Simulation summary

| Formula | Space group | Case | Functional | Remark | Result |
|---|---|---|---|---|---|
| C1 Si1 | P6$_{3}$mc, no. 186 | C_i at the C-terminated core of the 30° Shockley partial of a basal-plane dislocation, 4H polytype, Burgers vector 1/3⟨1-100⟩, line along ⟨11-20⟩, glide plane (0001), core structure: glide set, with its core atoms paired along the line, one defect per 12.3 Å of line | r2SCAN | this method missed its lab check in Si; the core shifts or is rebuilt, so it depends on the defects' spacing | E$_{b}$ to the dislocation (q = 0, E$_{b}$ > 0 attractive) 4.77 eV; E$_{b}$ to the dislocation (q = +2, E$_{b}$ > 0 attractive) 4.01 eV; E$_{b}$ to the dislocation (q = +1, E$_{b}$ > 0 attractive) 4.57 eV |
| Si | Fd$\bar{3}$m, no. 227 | Fe on an interstitial site at the Frank sessile partial dislocation of interstitial type, Burgers vector 1/3⟨111⟩, line along ⟨110⟩, fault plane (111), core structure: 5/7 ring, with every atom fourfold, one defect per 15.4 Å of line | HSE06 on r2SCAN geometries | the same calculation in r2SCAN missed its lab check | defect–dislocation interaction energy, attraction counted as positive, Fermi energy 0.19 eV above the valence band edge 0.51 eV; defect–dislocation interaction energy, attraction counted as positive, Fermi energy 0.8 eV above the valence band edge 0.46 eV |
| Ga1 N1 | P6$_{3}$mc, no. 186 | Al_Ga at the perfect basal screw dislocation, Burgers vector 1/3⟨11-20⟩, line along ⟨11-20⟩, core structure: shuffle set, in the middle of a six-membered ring, one defect per 12.7 Å of line | dielectric-dependent r2SCAN hybrid on r2SCAN geometries | the same calculation in r2SCAN missed its lab check in Si; only the best place tried, as it's hardly bound or is repelled | E$_{b}$ to the dislocation (q = 0, E$_{b}$ > 0 attractive) -0.01 eV |
| As1 Ga1 | F$\bar{4}$3m, no. 216 | copper interstitial at the As-core 30-degree Shockley partial, Burgers vector 1/6⟨112⟩, line along ⟨110⟩, glide plane (111), core structure: glide set, with its core atoms paired along the line, one defect per 16.0 Å of line | HSE06 on r2SCAN geometries | the same calculation in r2SCAN missed its lab check in Si; includes the potential of a charged line, which depends on the cell | binding energy to the dislocation (positive = attractive) for a mid-gap Fermi level, charge state -1 at the core and +1 in the bulk 1.13 eV |
| Mo | Im$\bar{3}$m, no. 229 | P_Mo at the 71° mixed 1/2⟨111⟩ dislocation, Burgers vector 1/2⟨111⟩, line along ⟨111⟩, glide plane (110), one defect per 8.1 Å of line | r2SCAN on PBEsol geometries | this method missed its lab check in other metals | dislocation binding energy E$_{b}$ (E$_{b}$ > 0 means attraction) 1.78 eV |
| Cu | Fm-3m | interstitial C at the 1/2⟨110⟩ edge dislocation, Burgers vector 1/2⟨110⟩, line along ⟨112⟩, glide plane (111), one defect per 8.7 Å of line | r2SCAN on PBEsol geometries | this method missed its lab check | dislocation binding energy E$_{b}$ (E$_{b}$ > 0 means attraction) 0.41 eV |